DFT results

Compound; Space group; Theory; Result
rhombohedral In2Au2Ni3; R-3m, No. 166; r2SCAN; "unscreened plasma energy of free electrons 5.83 eV; least unscreened plasma energy over polarisations 5.72 eV; lowest plasmon 11.41 eV; plasmonic quality −ε1/ε2 at 633 nm 0.46; sunlight absorbed by an opaque piece 37 %; daylight through a 10 nm film 37 %"
orthorhombic CoDySi2; Cmcm, No. 63; r2SCAN; "unscreened plasma energy of free electrons 4.73 eV; least unscreened plasma energy over polarisations 2.77 eV; lowest plasmon 17.48 eV; sunlight absorbed by an opaque piece 47 %; daylight through a 10 nm film 37 %; width of hyperbolic range 0.00 eV"
orthorhombic Al2Mg5Ba; Immm, No. 71; r2SCAN; "unscreened plasma energy of free electrons 4.26 eV; least unscreened plasma energy over polarisations 4.08 eV; lowest plasmon 10.59 eV; plasmonic quality −ε1/ε2 at 633 nm 0.24; sunlight absorbed by an opaque piece 36 %; daylight through a 10 nm film 16 %"
cubic Bi3Ba4; I-43d, No. 220; r2SCAN+rVV10; "unscreened plasma energy of free electrons 1.50 eV; lowest plasmon 9.20 eV; sunlight absorbed by an opaque piece 69 %; daylight through a 10 nm film 42 %; mean interband ε2 from 800 to 2500 nm 6.7"
tetragonal Co2TaTi; P4/mmm, No. 123; r2SCAN; "unscreened plasma energy of free electrons 4.05 eV; least unscreened plasma energy over polarisations 3.94 eV; lowest plasmon 16.63 eV; sunlight absorbed by an opaque piece 48 %; daylight through a 10 nm film 22 %; width of hyperbolic range 0.00 eV"
ScRu2Si; Fm-3m; r2SCAN; "unscreened plasma energy of free electrons 4.65 eV; lowest plasmon 1.46 eV; width of clear window above plasmon 0.00 eV; sunlight absorbed by an opaque piece 49 %; daylight through a 10 nm film 24 %; mean interband ε2 from 800 to 2500 nm 19"
cubic RhTi3N; Pm-3m, No. 221; r2SCAN; "unscreened plasma energy of free electrons 4.32 eV; lowest plasmon 12.35 eV; sunlight absorbed by an opaque piece 45 %; daylight through a 10 nm film 21 %; mean interband ε2 from 800 to 2500 nm 26"
tetragonal Ga3PtSr; I4mm, No. 107; r2SCAN; "unscreened plasma energy of free electrons 5.69 eV; least unscreened plasma energy over polarisations 5.07 eV; lowest plasmon 13.30 eV; plasmonic quality −ε1/ε2 at 633 nm 0.90; sunlight absorbed by an opaque piece 32 %; daylight through a 10 nm film 29 %"
tetragonal ScSrSb; P4/nmm, No. 129; r2SCAN+rVV10; "unscreened plasma energy of free electrons 1.94 eV; least unscreened plasma energy over polarisations 1.28 eV; lowest plasmon 13.06 eV; sunlight absorbed by an opaque piece 65 %; daylight through a 10 nm film 53 %; width of hyperbolic range 0.00 eV"
tetragonal GaRh5Mg2B2; P4/mbm, No. 127; r2SCAN; "unscreened plasma energy of free electrons 4.14 eV; least unscreened plasma energy over polarisations 3.32 eV; lowest plasmon 17.13 eV; sunlight absorbed by an opaque piece 44 %; daylight through a 10 nm film 29 %; width of hyperbolic range 0.00 eV"
tetragonal Ga2Au4TiSc; P4/mmm, No. 123; r2SCAN; "unscreened plasma energy of free electrons 4.83 eV; least unscreened plasma energy over polarisations 4.71 eV; lowest plasmon 12.66 eV; plasmonic quality −ε1/ε2 at 633 nm 0.39; sunlight absorbed by an opaque piece 38 %; daylight through a 10 nm film 26 %"
PdCu4Au5; P4/mmm; r2SCAN; "unscreened plasma energy of free electrons 7.35 eV; least unscreened plasma energy over polarisations 7.11 eV; plasmonic quality −ε1/ε2 at 633 nm 1.1; sunlight absorbed by an opaque piece 25 %; daylight through a 10 nm film 38 %; width of hyperbolic range 0.00 eV"
monoclinic Ti4PSe5; C2/m, No. 12; r2SCAN; "unscreened plasma energy of free electrons 2.32 eV; least unscreened plasma energy over polarisations 1.35 eV; lowest plasmon 19.92 eV; sunlight absorbed by an opaque piece 54 %; daylight through a 10 nm film 40 %; width of hyperbolic range 0.07 eV"
Pd7Cu2; P-31m; r2SCAN; "unscreened plasma energy of free electrons 5.61 eV; least unscreened plasma energy over polarisations 5.31 eV; lowest plasmon 7.65 eV; plasmonic quality −ε1/ε2 at 633 nm 0.78; sunlight absorbed by an opaque piece 27 %; daylight through a 10 nm film 24 %"
tetragonal Al2Ni9Fe; P4/mmm, No. 123; r2SCAN; "unscreened plasma energy of free electrons 4.26 eV; least unscreened plasma energy over polarisations 3.80 eV; lowest plasmon 13.14 eV; plasmonic quality −ε1/ε2 at 633 nm 0.40; sunlight absorbed by an opaque piece 32 %; daylight through a 10 nm film 16 %"
monoclinic AgCu3; P21/m, No. 11; r2SCAN; "unscreened plasma energy of free electrons 8.75 eV; least unscreened plasma energy over polarisations 8.56 eV; plasmonic quality −ε1/ε2 at 633 nm 1.7; sunlight absorbed by an opaque piece 18 %; daylight through a 10 nm film 44 %; width of hyperbolic range 0.00 eV"
cubic In2PdIr; Fm-3m, No. 225; r2SCAN; "unscreened plasma energy of free electrons 6.83 eV; lowest plasmon 12.70 eV; plasmonic quality −ε1/ε2 at 633 nm 0.32; sunlight absorbed by an opaque piece 36 %; daylight through a 10 nm film 43 %; mean interband ε2 from 800 to 2500 nm 15"
cubic Nb3CaBa4O12; Im-3m, No. 229; r2SCAN; "unscreened plasma energy of free electrons 1.75 eV; lowest plasmon 0.83 eV; width of clear window above plasmon 0.43 eV; sunlight absorbed by an opaque piece 84 %; daylight through a 10 nm film 96 %; mean interband ε2 from 800 to 2500 nm 0.42"
tetragonal Au9Ag2Mg; P4/mmm, No. 123; r2SCAN; "unscreened plasma energy of free electrons 7.52 eV; least unscreened plasma energy over polarisations 7.24 eV; plasmonic quality −ε1/ε2 at 633 nm 4.2; sunlight absorbed by an opaque piece 19 %; daylight through a 10 nm film 58 %; width of hyperbolic range 0.00 eV"
Sr2In5Sn4; C2/m; r2SCAN; "unscreened plasma energy of free electrons 3.93 eV; least unscreened plasma energy over polarisations 3.13 eV; lowest plasmon 11.58 eV; plasmonic quality −ε1/ε2 at 633 nm 0.36; sunlight absorbed by an opaque piece 31 %; daylight through a 10 nm film 17 %"
rhombohedral Pd4MgSc2La; R-3m, No. 166; r2SCAN; "unscreened plasma energy of free electrons 3.35 eV; least unscreened plasma energy over polarisations 2.74 eV; lowest plasmon 10.42 eV; plasmonic quality −ε1/ε2 at 633 nm 0.95; sunlight absorbed by an opaque piece 36 %; daylight through a 10 nm film 43 %"
monoclinic Pd6As2Se; C2/m, No. 12; r2SCAN; "unscreened plasma energy of free electrons 3.92 eV; least unscreened plasma energy over polarisations 3.03 eV; lowest plasmon 16.38 eV; plasmonic quality −ε1/ε2 at 633 nm 0.28; sunlight absorbed by an opaque piece 39 %; daylight through a 10 nm film 27 %"
orthorhombic AlHfSi; Cmcm, No. 63; r2SCAN; "unscreened plasma energy of free electrons 5.00 eV; least unscreened plasma energy over polarisations 4.25 eV; lowest plasmon 17.53 eV; sunlight absorbed by an opaque piece 45 %; daylight through a 10 nm film 20 %; width of hyperbolic range 0.00 eV"
rhombohedral MnTe2; R-3m, No. 166; r2SCAN+rVV10; "unscreened plasma energy of free electrons 3.86 eV; least unscreened plasma energy over polarisations 3.37 eV; lowest plasmon 17.33 eV; sunlight absorbed by an opaque piece 51 %; daylight through a 10 nm film 33 %; width of hyperbolic range 0.00 eV"
orthorhombic Ni4Ti3P4; Immm, No. 71; r2SCAN; "unscreened plasma energy of free electrons 2.77 eV; least unscreened plasma energy over polarisations 2.48 eV; lowest plasmon 20.85 eV; sunlight absorbed by an opaque piece 47 %; daylight through a 10 nm film 22 %; width of hyperbolic range 0.00 eV"
orthorhombic Al5CuNiLa; Imm2, No. 44; r2SCAN; "unscreened plasma energy of free electrons 4.62 eV; least unscreened plasma energy over polarisations 4.30 eV; lowest plasmon 14.55 eV; sunlight absorbed by an opaque piece 41 %; daylight through a 10 nm film 15 %; width of hyperbolic range 0.00 eV"
orthorhombic SnRh2Sr2; Fdd2, No. 43; r2SCAN; "unscreened plasma energy of free electrons 2.35 eV; least unscreened plasma energy over polarisations 1.67 eV; lowest plasmon 10.48 eV; plasmonic quality −ε1/ε2 at 633 nm 0.03; sunlight absorbed by an opaque piece 48 %; daylight through a 10 nm film 33 %"
tetragonal SnCuP2; I-42d, No. 122; r2SCAN; "unscreened plasma energy of free electrons 4.40 eV; least unscreened plasma energy over polarisations 4.29 eV; lowest plasmon 1.79 eV; width of clear window above plasmon 0.00 eV; sunlight absorbed by an opaque piece 53 %; daylight through a 10 nm film 61 %"
monoclinic In5Ru2Y4; P2/m, No. 10; r2SCAN; "unscreened plasma energy of free electrons 3.83 eV; least unscreened plasma energy over polarisations 2.92 eV; lowest plasmon 12.88 eV; plasmonic quality −ε1/ε2 at 633 nm 0.47; sunlight absorbed by an opaque piece 35 %; daylight through a 10 nm film 32 %"
trigonal SnPd6Y2; P-3m1, No. 164; r2SCAN; "unscreened plasma energy of free electrons 4.09 eV; least unscreened plasma energy over polarisations 3.10 eV; lowest plasmon 10.09 eV; sunlight absorbed by an opaque piece 41 %; daylight through a 10 nm film 22 %; width of hyperbolic range 0.00 eV"
tetragonal Ga4Sr; I4/mmm, No. 139; r2SCAN; "unscreened plasma energy of free electrons 4.84 eV; least unscreened plasma energy over polarisations 2.92 eV; lowest plasmon 13.23 eV; sunlight absorbed by an opaque piece 38 %; daylight through a 10 nm film 16 %; width of hyperbolic range 0.21 eV"
Ti2Nb2Mo3; C2/m; r2SCAN; "unscreened plasma energy of free electrons 4.77 eV; least unscreened plasma energy over polarisations 4.27 eV; lowest plasmon 10.63 eV; plasmonic quality −ε1/ε2 at 633 nm 0.16; sunlight absorbed by an opaque piece 34 %; daylight through a 10 nm film 16 %"